{"formula": "the reaction Mo(CH2CHCH2)Cp(CO)2* + H* → Mo(CH2CHCH2)(CO)2* + CpH* on Mo(110) precovered with 4.6 H per nm²", "case": "1.75 nm² cell", "xc": "harmonic transition-state theory on optB88-vdW//rev-vdW-DF2", "remark": "the same calculation in rev-vdW-DF2 missed its lab check on clean surfaces' barriers; a bond is so stretched that an adsorbate may be little more than its pieces; an adsorbed state may be short-lived; the barrier may be far too high, as the path may not begin at the reactant's lowest pose; the barrier may be too low, as DFT didn't follow the whole path; DFT didn't follow the whole path; may be too fast, as any rise to the separated fragments isn't counted", "log10(kf/s⁻¹) at 200 °C, per site at unit coverages": -17.6, "log10(kf/s⁻¹) at 300 °C, per site at unit coverages": -12.2, "log10(kf/s⁻¹) at 400 °C, per site at unit coverages": -8.4}